Simulation summary

compound	space group	system	method	remark	result
NbO<sub>5</sub>V	Pnma, No. 62	point defect Ir<sub>Nb</sub>, 1 out of 4	HSE	doubtful: the cell isn't fully relaxed	substitution energy 8.58 eV
Ba<sub>2</sub>InZn	I4/mmm, No. 139	-	optB88-vdW	-	DOS within ~0.4 eV of E<sub>F</sub> 0.725 states/eV per atom
Pd12Sn3Bi	P4/mmm	neutral Pd-on-Sn antisite (site 2 of 2), 32-atom cell	GGA-PBEsol	-	DOS within ~0.4 eV of E<sub>F</sub> 0.616 states/eV per atom
AgGaMg<sub>2</sub>S<sub>4</sub>	Fmm2, No. 42	-	r²SCAN	-	median optical transition energy 7.049 eV